First-principles data

a-InGaZnO (In:Ga:Zn = 10:1:1), In atom (bonded to 6 O; 3.70 Å from the defect) at interstitial H (charge -1; as H on metal; nearest metals In at 1.8 Å, In at 2.1 Å, In at 2.8 Å, In at 2.8 Å and In at 2.8 Å) by HSE06 on r2SCAN geometries (remark: such values missed their lab check, which had only other elements; a learned potential made the glass; usually not the lowest form at this charge) => quadrupole coupling C_Q of ¹¹⁵In 194 MHz
solid Ga(PMe3)Cl3, molecular solid in P21/m, primitive cell of 2 formula units, assumed to pack like the corresponding aluminum compound by r2SCAN-D4//rev-vdW-DF2 (remark: the same calculation in rev-vdW-DF2 missed its lab check on differences between like compounds; melting and decomposition are ignored; this method overstates metal-organics' vapor pressures, on average over tenfold) => log10 of the vapor pressure in Pa (25 °C) -3.6, log10 of the vapor pressure in Pa (125 °C) 1.3, log10 of the vapor pressure in Pa (175 °C) 2.9, log10 of the vapor pressure in Pa (225 °C) 4.1, sublimation temperature at a vapor pressure of 1 Torr 423 K
the gas-phase dissociative ionization e⁻ + IrO4 → IrO3 + O⁺ + 2 e⁻ by ωB97M-V//ωB97X-D3(BJ) (remark: not checked against measurements; unsure, as CCSD(T) disagrees; the double hybrid and the other functionals disagree) => thermochemical threshold energy at 0 K 15.75 eV
tetragonal (P42/nmc) phase of HfO2 doped with La on 6.25% of cation sites, with 1.56% of the O sites vacant for charge compensation, epitaxially strained to the (111) plane of the polar phase at +2% biaxial strain, in its own lowest-energy orientation, single Hf30La2O63 SQS by LDA (remark: the same calculation in r2SCAN+rVV10 missed its lab check; the tetragonal cell is distorted, and is tetragonal only on average) => mean static permittivity (at fixed strain) 27.9, static permittivity normal to the film (at fixed strain, with its fourfold axis at about 55° to the film's normal) 23.8, lowest principal static permittivity (at fixed strain) 22.2, middle principal static permittivity (at fixed strain) 27.6, highest principal static permittivity (at fixed strain) 33.9